Calculated properties

cubic MgAl7 [Fm-3m, no. 225] by r²SCAN -> average atomic basin volume of magnesium from Bader analysis 5.7 Å³, average atomic basin volume of aluminum from Bader analysis 18.1 Å³
trigonal CdCoTeO6 [P-31c, no. 163] by r2SCAN+U -> average atomic basin volume of cadmium from Bader analysis 14.2 Å³, average atomic basin volume of cobalt from Bader analysis 6.6 Å³, average atomic basin volume of tellurium from Bader analysis 8.6 Å³, average atomic basin volume of oxygen from Bader analysis 12.7 Å³
Nb2VW2Mo4 [C2/m] by r²SCAN -> average atomic basin volume of niobium from Bader analysis 15.3 Å³, average atomic basin volume of vanadium from Bader analysis 11.8 Å³, average atomic basin volume of tungsten from Bader analysis 17.7 Å³, average atomic basin volume of molybdenum from Bader analysis 16.4 Å³
tetragonal MgGaSn2 [P4/mmm, no. 123] by r²SCAN -> average atomic basin volume of magnesium from Bader analysis 7.7 Å³, average atomic basin volume of gallium from Bader analysis 22.7 Å³, average atomic basin volume of tin from Bader analysis 31.0 Å³
hexagonal Zr3Au4Ge2 [P-62m, no. 189] by r²SCAN -> average atomic basin volume of zirconium from Bader analysis 14.6 Å³, average atomic basin volume of gold from Bader analysis 21.3 Å³, average atomic basin volume of germanium from Bader analysis 19.2 Å³
monoclinic C12H12CaN2O8 [P21/c, no. 14] by r2SCAN+rVV10 -> average atomic basin volume of calcium from Bader analysis 11.7 Å³, average atomic basin volume of carbon from Bader analysis 9.2 Å³, average atomic basin volume of oxygen from Bader analysis 17.2 Å³, average atomic basin volume of nitrogen from Bader analysis 9.6 Å³, average atomic basin volume of hydrogen from Bader analysis 4.3 Å³
orthorhombic YFe2Al10 [Cmcm, no. 63] by r²SCAN -> average atomic basin volume of yttrium from Bader analysis 15.4 Å³, average atomic basin volume of iron from Bader analysis 27.1 Å³, average atomic basin volume of aluminum from Bader analysis 13.0 Å³
tetragonal Ca2NiPd3Sb4 [P-4m2, no. 115] by r²SCAN -> average atomic basin volume of calcium from Bader analysis 15.1 Å³, average atomic basin volume of nickel from Bader analysis 16.7 Å³, average atomic basin volume of palladium from Bader analysis 22.8 Å³, average atomic basin volume of antimony from Bader analysis 26.3 Å³
Sc3Hf2Zr3 [Immm] by r²SCAN -> average atomic basin volume of scandium from Bader analysis 14.2 Å³, average atomic basin volume of hafnium from Bader analysis 27.8 Å³, average atomic basin volume of zirconium from Bader analysis 29.5 Å³
triclinic C12H16ClCuN4O5 [P-1, no. 2] by r2SCAN+rVV10 -> average atomic basin volume of nitrogen from Bader analysis 11.1 Å³, average atomic basin volume of hydrogen from Bader analysis 6.3 Å³, average atomic basin volume of copper from Bader analysis 13.6 Å³, average atomic basin volume of carbon from Bader analysis 9.8 Å³, average atomic basin volume of oxygen from Bader analysis 17.3 Å³, average atomic basin volume of chlorine from Bader analysis 5.5 Å³
tetragonal Ca2Pt3Ga4Ge [P-4m2, no. 115] by r²SCAN -> average atomic basin volume of calcium from Bader analysis 13.8 Å³, average atomic basin volume of platinum from Bader analysis 26.8 Å³, average atomic basin volume of gallium from Bader analysis 15.4 Å³, average atomic basin volume of germanium from Bader analysis 20.4 Å³
Sr2GaSnBi [Pmmn] by r2SCAN+rVV10 -> average atomic basin volume of strontium from Bader analysis 21.5 Å³, average atomic basin volume of gallium from Bader analysis 25.8 Å³, average atomic basin volume of tin from Bader analysis 43.7 Å³, average atomic basin volume of bismuth from Bader analysis 52.1 Å³
monoclinic C16H18FN [C2, no. 5] by r2SCAN+rVV10 -> average atomic basin volume of carbon from Bader analysis 9.6 Å³, average atomic basin volume of hydrogen from Bader analysis 6.8 Å³, average atomic basin volume of nitrogen from Bader analysis 16.6 Å³, average atomic basin volume of fluorine from Bader analysis 15.4 Å³
orthorhombic CuSbOSe [Pmc21, no. 26] by r²SCAN -> average atomic basin volume of copper from Bader analysis 14.5 Å³, average atomic basin volume of antimony from Bader analysis 19.9 Å³, average atomic basin volume of oxygen from Bader analysis 13.6 Å³, average atomic basin volume of selenium from Bader analysis 26.4 Å³
monoclinic Ca3P2F [C2/c, no. 15] by r²SCAN -> average atomic basin volume of calcium from Bader analysis 14.2 Å³, average atomic basin volume of phosphorus from Bader analysis 38.2 Å³, average atomic basin volume of fluorine from Bader analysis 14.6 Å³
monoclinic Rb2Tl3GaBr6 [C2/m, no. 12] by r2SCAN+rVV10 -> average atomic basin volume of rubidium from Bader analysis 28.4 Å³, average atomic basin volume of thallium from Bader analysis 33.6 Å³, average atomic basin volume of gallium from Bader analysis 26.3 Å³, average atomic basin volume of bromine from Bader analysis 41.8 Å³